First-principles data

compound; theory; remark; result
CoCl2 adsorbed on the Co/Si-terminated CoSi(100) surface; rev-vdW-DF2; -; "ΔE_ZPE upon adsorption 0.04 eV; adsorbate net charge from Bader charge analysis -0.94 e; work function change upon adsorption at one adsorbate per 1.17 nm² 0.44 eV; highest adsorbate normal-mode frequency (harmonic approximation) 316 cm^-1"
SiClF3 adsorbed on Si-terminated ZrSi2(021) (axes c < a < b); rev-vdW-DF2; -; "ΔE_ZPE upon adsorption 0.02 eV; adsorbate net charge from Bader charge analysis -0.06 e; work function change upon adsorption at one adsorbate per 0.92 nm² 0.02 eV; highest adsorbate normal-mode frequency (harmonic approximation) 962 cm^-1"
Al(CH3CH(CH2)CH3)F2 adsorbed on Al/Rh-terminated RhAl(110); rev-vdW-DF2; -; "ΔE_ZPE upon adsorption 0 eV; adsorbate net charge from Bader charge analysis -0.35 e; work function change upon adsorption at one adsorbate per 1.01 nm² -0.13 eV; highest adsorbate normal-mode frequency (harmonic approximation) 3002 cm^-1"
CH3CH(CH3)NC(CH3)NC(CH3)CH3 adsorbed on δ-Ni2Si(100) (b < a < c setting) with Ni termination; rev-vdW-DF2; -; "ΔE_ZPE upon adsorption 0.03 eV; adsorbate net charge from Bader charge analysis -0.30 e; work function change upon adsorption at one adsorbate per 1.57 nm² -0.98 eV; highest adsorbate normal-mode frequency (harmonic approximation) 3074 cm^-1"
WOI4 on tetragonal WSi2(112) with Si termination; rev-vdW-DF2; "the surface itself rearranges; some starts fell apart, so it may be short-lived"; "ΔE_ZPE upon adsorption 0.01 eV; adsorbate net charge from Bader charge analysis -1.37 e; work function change upon adsorption at one adsorbate per 1.24 nm² 0.42 eV; highest adsorbate normal-mode frequency (harmonic approximation) 590 cm^-1"
CH3F adsorbed on the Al/Co-terminated CoAl(110) surface; rev-vdW-DF2; -; "ΔE_ZPE upon adsorption 0.02 eV; adsorbate net charge from Bader charge analysis -0.07 e; work function change upon adsorption at one adsorbate per 0.91 nm² -0.62 eV; highest adsorbate normal-mode frequency (harmonic approximation) 3057 cm^-1"
SiH3OC(CH3)(CHC(CH3)(O)) adsorbed on the Ru(10-11) surface; rev-vdW-DF2; "a lower, chelated state may have been missed; some starts fell apart, so it may be short-lived"; "ΔE_ZPE upon adsorption -0.03 eV; adsorbate net charge from Bader charge analysis -0.08 e; work function change upon adsorption at one adsorbate per 0.93 nm² -1.74 eV; highest adsorbate normal-mode frequency (harmonic approximation) 3079 cm^-1"
Al(N(CH3)2)2Cp adsorbed on Al-terminated RuAl(100); rev-vdW-DF2; -; "ΔE_ZPE upon adsorption -0.01 eV; adsorbate net charge from Bader charge analysis -1.90 e; work function change upon adsorption at one adsorbate per 1.61 nm² -0.43 eV; highest adsorbate normal-mode frequency (harmonic approximation) 3082 cm^-1"
SiH3N(C(CH3)(NCH3))(CH3) adsorbed on Si-terminated MnP-type RhSi(011) (axes b < a < c); rev-vdW-DF2; some starts fell apart, so it may be short-lived; "ΔE_ZPE upon adsorption 0.03 eV; adsorbate net charge from Bader charge analysis -0.09 e; work function change upon adsorption at one adsorbate per 1.58 nm² -1.18 eV; highest adsorbate normal-mode frequency (harmonic approximation) 3083 cm^-1"
CH3C(CH2)NH2 surface species on a CoSi2(111) slab with silicon termination; rev-vdW-DF2; -; "ΔE_ZPE upon adsorption 0.05 eV; adsorbate net charge from Bader charge analysis 0.06 e; work function change upon adsorption at one adsorbate per 1.12 nm² -1.38 eV; highest adsorbate normal-mode frequency (harmonic approximation) 3498 cm^-1"
WOF3 adsorbed on W(110); rev-vdW-DF2; -; "ΔE_ZPE upon adsorption 0.03 eV; adsorbate net charge from Bader charge analysis -1.24 e; work function change upon adsorption at one adsorbate per 1.14 nm² 0.31 eV; highest adsorbate normal-mode frequency (harmonic approximation) 664 cm^-1"
CH3CHCH2 on Ni(111); rev-vdW-DF2; -; "ΔE_ZPE upon adsorption -0.02 eV; adsorbate net charge from Bader charge analysis -0.20 e; work function change upon adsorption at one adsorbate per 0.85 nm² -0.82 eV; highest adsorbate normal-mode frequency (harmonic approximation) 3001 cm^-1"